Computed values

We ran harmonic transition-state theory on RPBE//rev-vdW-DF2 on the reaction O2* → 2 O* on Ru(0001) precovered with 1.3 dmbd per nm² (1.59 nm² cell, dmbd: 2,3-dimethylbutadiene) (remark: an adsorbed state may be short-lived) and found that its log10 of the forward rate constant in s⁻¹ (200 °C) is 12.9, its log10 of the forward rate constant in s⁻¹ (300 °C) is 12.9 and its log10 of the forward rate constant in s⁻¹ (400 °C) is 13.0.
We ran RPBE on rescaled r²SCAN geometries on a free-standing 0.52 nm thick (100) film of TaAs (space group No. 109) (3-monolayer film, J ∥ [001], 300 K) (remark: not checked against measurements) and found that its ballistic conductance per width is 1.28 G₀/nm, its ballistic conductance per cross-sectional area is 0.191 ×10¹⁵ S/m², its ratio to the bulk's ballistic conductance per area is 9.97 and its ratio to the bulk's conductivity (at the same constant relaxation time) is 7.69.
When the Σ99 (771)[1-10] symmetric tilt grain boundary in fcc Au is calculated with PBEsol + Landauer transport (remark: the same calculation in r2SCAN missed its lab check; a lower structure may exist; may depend on the cell's size), the specific resistance is 0.113 fΩ m², the mean electron reflection probability is 9.21 % and the Landauer conductance per area is 0.8148 ×10¹⁵ S/m².
We ran r²SCAN on HSE06 geometries on a P_O center in beta-Ga2O3 (charge +2, spin 1/2, on the O site with 3 Ga at a mean 1.91 Å, about C1 symmetry, nucleus: P with 1 O at 1.64 Å and 2 Ga at 2.24 to 2.38 Å, part of the defect and with the most spin) (remark: this charge is never the stable one; the isotropic part lacks core polarization) and found that its isotropic ³¹P hyperfine coupling a is 305 MHz and its axial ³¹P hyperfine coupling b (A∥ = a + 2b) is 239 MHz.
When gaseous BH(NH2)2 (name: diaminoborane) is calculated with ωB97X-D3(BJ), the B-H distance (center to ligand) is 1.200 Å, the B-N distance (center to ligand) is 1.415 Å, the H-B-N angle is 119 degrees and the N-B-N angle is 123 degrees.
We ran scalar-relativistic r²SCAN on a single gas-phase pair of neutral Kr atoms (lowest-energy electronic solution found) and found that its energy of the next electron configuration found above the lowest (0.4 Å apart) is 0.92 eV, its energy of the next electron configuration found above the lowest (0.6 Å apart) is 0.82 eV, its energy of the next electron configuration found above the lowest (0.7 Å apart) is 0.74 eV, its energy of the next electron configuration found above the lowest (0.8 Å apart) is 0.67 eV, its energy of the next electron configuration found above the lowest (0.9 Å apart) is 0.59 eV and its energy of the next electron configuration found above the lowest (1 Å apart) is 0.15 eV.
We ran ωB97M-V//ωB97X-D3(BJ) on H loss from SbHF⁺ to give SbF⁺ in the gas phase (remark: not checked against measurements) and found that its dissociation energy at 0 K is 2.46 eV.
We ran a collision-limit estimate on r²SCAN-D4//PBE0-D3(BJ) on the gas-phase reaction YCp3(NH2Me) → YCp3 + MeNH2 (remark: not checked against measurements) and found that its log10 of an upper bound on the high-pressure rate constant in s⁻¹ (200 °C) is 8.7, its log10 of an upper bound on the high-pressure rate constant in s⁻¹ (300 °C) is 10.2 and its log10 of an upper bound on the high-pressure rate constant in s⁻¹ (400 °C) is 11.3.
We ran r²SCAN-D4//ωB97X-D3(BJ) on the gas-phase dissociation HfCp(NMe2) → Hf(NMe2) + Cp (remark: not checked against measurements) and found that its bond dissociation energy at 0 K is 4.17 eV.
We ran HSE06 ΔSCF on r²SCAN geometries on a Ge_Hf center in hafnon (HfSiO4) (charge -2, atom: Si with 4 O at 1.60 to 1.64 Å, 3.0 Å from the defect) (remark: such values missed their lab check; the frozen core may make Si's shifts 10 to 20% too large) and found that its core-level Si 2p binding-energy shift (relative to the perfect crystal) is -0.94 eV.
When interstitial O in wurtzite GaN (space group P63mc) (in its lowest form at each charge) is calculated with r²SCAN (remark: not checked against measurements), the lowest principal value of the elastic dipole (positive if it expands the crystal) (charge 0) is 7.1 eV, the middle principal value of the elastic dipole (positive if it expands the crystal) (charge 0) is 12.6 eV and the highest principal value of the elastic dipole (positive if it expands the crystal) (charge 0) is 19.1 eV.
We ran HSE on an N vacancy with added F near the interface of pseudomorphic Al0.25Ga0.75N on GaN(0001) (Ga-face GaN(0001)/Al0.25Ga0.75N, interface no. 1, 1.6 Å on the GaN side) (remark: one site in one model; not checked against measurements) and found that its passivation reaction energy (negative if exothermic) exchanging atoms with F2 molecules (Fermi level at mid-gap of GaN) is -4.23 eV and its passivation reaction energy (negative if exothermic) from HF, releasing 1/2 H2 (Fermi level at mid-gap of GaN) is -1.33 eV.